Within GGA-PBEsol, MoN (space group P6$_3$/mmc, no. 194) (+2.4% biaxial strain parallel to (11$\bar{2}$0)) (remark: without LO-TO splitting) is found to have a top optical phonon of 565 cm⁻¹.

Within r²SCAN, Mg$_4$AsPN$_6$ (space group Cm, no. 8) is found to have a bulk modulus of 154 GPa.

ordered Rb$_{0.5}$K$_{0.5}$O$_3$ (space group C2/m, no. 12) was studied in GGA-PBEsol, where its lowest optical phonon at the zone centre (negative if imaginary) equals 38.65 cm⁻¹.

Within GW (G0W0 from HSE06), AlAsO4 (space group F-43m) is found to have a theoretical band gap of 8.57 eV.

Within DD-RSH-CAM, CsK2RbAu2P2 (space group Pm) (+1% (001) biaxial strain) is found to have a theoretical smallest direct gap of 1.951 eV.

Within MACE-MPA-0 (machine-learned potential), TaNbW6 (space group P4/mmm) is found to have a volume of 16.5 Å³ per atom.

PbBeN$_2$ (space group I$\bar{4}$2d, no. 122) was studied in r²SCAN, where its energy of formation equals 0.03 eV per atom.

Within PET-OMAD-S (machine-learned potential), Hg2SeTe (space group P3m1) (+2.25% uniaxial strain along [1-100]) (remark: without LO-TO splitting) is found to have a top optical phonon of 168 cm⁻¹.

Within r²SCAN, AuCu2Zn (space group I4/mmm) is found to have a resistivity times mean free path, ρλ (in the basal plane) of 8.044 10⁻¹⁶ Ω m² and a resistivity times mean free path, ρλ (along c) of 7.271 10⁻¹⁶ Ω m².

Within HSE, ZnPtSr$_2$ (space group R3m, no. 160) is found to have a theoretical band gap of 0.00 eV.

Al$_2$SrS$_4$ (space group I422, no. 97) (under biaxial strain of +1.6% in the (110) plane, other dimensions fixed) was studied in PBEsol+D3(BJ) (remark: without LO-TO splitting), where its top optical phonon equals 508 cm⁻¹.

Within r²SCAN+rVV10, RuNO$_2$F$_6$ (space group Cmmm, no. 65) (4.5 GPa) is found to have a largest spin moment on one atom of 1.802 μB.

Within r²SCAN, NiPtSi (space group P3m1, no. 156) (+3.6% [1$\bar{1}$00] uniaxial strain, lateral dimensions fixed) is found to have an electron-phonon coupling constant λ of 0.251 and an electrons' mean free path at 300 K of 11.82 nm.

Within HSE, V$_2$HfBaO$_8$ (space group P$\bar{3}$m1, no. 164) is found to have a lowest optical phonon at the zone centre (negative if imaginary) of 15.73 cm⁻¹.

Within GGA-PBEsol, CuCaSi$_3$ (space group I4mm, no. 107) is found to have an energy of formation of -0.34 eV per atom.

RhTi$_3$ (space group Pm$\bar{3}$n, no. 223) was studied in LAK, where its volume equals 16.3 Å³ per atom.

Within optB88-vdW, Mg2AgInSe4 (space group Cm) is found to have a theoretical smallest direct gap of 0.165 eV.

SnPtS4 (space group P2/m) was studied in r²SCAN, where its energy of formation equals -0.24 eV per atom.

AlIn2As3 (space group P6322) was studied in r²SCAN, where its density of states within about 0.4 eV of the Fermi level equals 0.355 states/eV per atom, its highest zone-centre vibration of the computed cell equals 203.1 cm⁻¹ and its energy of mixing from AlAs and InAs in the P63/mmc structure equals 61.87 meV/atom.

Within GGA-PBEsol, Al$_2$NiPt (space group Fm$\bar{3}$m, no. 225) (remark: without LO-TO splitting) is found to have a top optical phonon of 321 cm⁻¹.

Within GGA-PBEsol, ZnCdGeSe$_4$ (space group I$\bar{4}$, no. 82) (under uniaxial strain of +1.2% in the [100] direction) (remark: without LO-TO splitting) is found to have a top optical phonon of 275 cm⁻¹.

Within DFT-LDA, Al$_2$GaB$_2$Sb$_5$ (space group Imm2, no. 44) (remark: doubtful: it includes the strain energy of another functional's geometry) is found to have an energy of formation of 0.22 eV per atom.

Within DFT-LDA, Sc$_3$BiS$_2$Te$_4$ (space group R3m, no. 160) is found to have an energy of formation of -1.13 eV per atom.

NiCuYP$_2$ (space group I$\bar{4}$m2, no. 119) was studied in BLYP, where its volume equals 16.0 Å³ per atom.